Simulation summary

AlTlCO (P6₃mc) was studied in MACE-MPA-0 (machine-learned potential), where its min. optical phonon freq. at Γ (imag. as negative) equals 34.99 cm⁻¹.